Computed values

When SnSi4Ge5 [Cm] is calculated with GFN1-xTB (tight binding), the hole mass (harmonic mean over directions) is 0.164 m_e, the shear modulus (Hill average) is 35.68 GPa, the Young's modulus (Hill average) is 92.37 GPa, the Poisson's ratio (Hill average) is 0.294 and the Vickers hardness (empirical estimate) is 5.388 GPa.
When Bi2Te2Se [R3m, #160] (+0.8% uniaxial strain along [1-100]) is calculated with PBE+D3(BJ), the volume is 31.7 Å³/atom.
When Na2PdC2 [P-3m1, #164] (+2.4% biaxial strain in the (0001) plane, other dimensions held) is calculated with WC, the energy relative to the unstrained cell is 4.382 meV/atom and the mean in-plane stress, positive in tension is 1.543 GPa.
When Sr3Ru2CrO9 [Cmcm] is calculated with PBE+U, the volume is 12.6 Å³/atom.
When Li6F5Br [P2/m, #10] (at 6 GPa) is calculated with DFT-LDA, the mean electron mass is 0.80 m_e.
We ran revPBE+D3(BJ) on MgZnHg6SeSTe6 [R3m, #160] (+1.5% biaxial strain in the (0001) plane) (remark: doubtful: the gap is so narrow that the bands may be crossed or inverted) and found that its calculated smallest direct gap is 0.075 eV.
When a sheet of GeS2 is calculated with GGA-PBE, the lattice constant a is 3.515 Å, the mean distance to the nearest neighbour is 2.264 Å and the height between the outermost atoms is 2.855 Å.
We ran PBE+D3(BJ) on BiSbSe2Te [R3m, #160] and found that its elastic constant C13 is 26.33 GPa, its elastic constant C33 is 47.82 GPa, its elastic constant C44 is 33.17 GPa and its Poisson's ratio (Hill average) is 0.243.